Calculated properties

Mg2Cd2S3Te [Cmmm, No. 65] by HSE06 -> density of states within about 0.4 eV of the Fermi level 0.048 states/eV per atom
Pd9Sn2Bi intermetallic [P4/mmm, No. 123] by HSE06 -> density of states within about 0.4 eV of the Fermi level 0.268 states/eV per atom
Rh2PdSn intermetallic [I4/mmm, No. 139] by vdW-DF-cx -> density of states within about 0.4 eV of the Fermi level 1.122 states/eV per atom
titanium tantalum tungsten nitride Ti2TaW2N5 [P3m1, No. 156], P replacing N (next to 3 Ta and 3 Ti), 1 in 20 by SG4 -> density of states within about 0.4 eV of the Fermi level 0.423 states/eV per atom
SrPtCuGa2 [P4/nmm] by TM -> density of states within about 0.4 eV of the Fermi level 0.465 states/eV per atom
Ti2ZnGa intermetallic [P4/mmm, No. 123], Li replacing Ga, 1 in 8 by HSE06 -> density of states within about 0.4 eV of the Fermi level 0.641 states/eV per atom
Zr2Pt2GaAl intermetallic [P-6m2, No. 187] by TM -> density of states within about 0.4 eV of the Fermi level 0.673 states/eV per atom
indium gallium telluride InGa2Te4 [I-4, No. 82] by AM05 -> density of states within about 0.4 eV of the Fermi level 0.492 states/eV per atom
Ba2Zn4In3Sn intermetallic [C222, No. 21] by HSE06 -> density of states within about 0.4 eV of the Fermi level 0.346 states/eV per atom
monoclinic barium bismuthate [C2/m, No. 12] by LDA -> density of states within about 0.4 eV of the Fermi level 0.111 states/eV per atom
tantalum silicide Ta3Si2 [P4/mbm, No. 127], neutral H interstitial, 30-atom cell by r2SCAN -> density of states within about 0.4 eV of the Fermi level 0.483 states/eV per atom
C11b Ti2Pd, Hf replacing Ti, 1 in 18 by r²SCAN+rVV10 -> density of states within about 0.4 eV of the Fermi level 0.679 states/eV per atom
Ta3W3Mo intermetallic [Cm, No. 8] by LDA -> density of states within about 0.4 eV of the Fermi level 0.636 states/eV per atom
BaSrPdAg3Ga4 [I212121] by PBEsol -> density of states within about 0.4 eV of the Fermi level 0.544 states/eV per atom, energy of mixing from Ba2PdAg3Ga4 and Sr2PdAg3Ga4 in the P-4m2 structure -0.132 meV/atom
Ir5Co3 [Cmmm], neutral Co vacancy (next to 2 Co and 10 Ir), 32-atom cell by r²SCAN+rVV10 -> density of states within about 0.4 eV of the Fermi level 1.104 states/eV per atom, spin polarisation near the Fermi level -14.48 %, net spin moment of the cell 27.73 μB, largest spin moment on one atom 1.994 μB
Ti2Ni4CdGa intermetallic [P4/mmm, No. 123] by HSE06 -> density of states within about 0.4 eV of the Fermi level 0.560 states/eV per atom